* amorphous SiO2 with 4.1 OH per nm², band of the N-C stretch of CH2 bonded to C and N (mixed with the N-C stretch of CH3 bonded to N; the highest in wavenumber of 3 such; one mode per cell) at the reacting site before the step O-H* + O-Hf(NEtMe)3* → (O)2Hf(NEtMe)2* + HNEtMe (earlier: Hf(NEtMe)4 binds at O-H and loses NEtMe as HNEtMe), 1.5 nm² cell: r2SCAN+rVV10 (remark: one small patch, and a learned potential made the glass) mean length of the stretching bonds 1.458 Å, Cartesian force constant between the bond's two atoms (along the bond) 18.5 eV/Å², share of the named motion in the band 29 %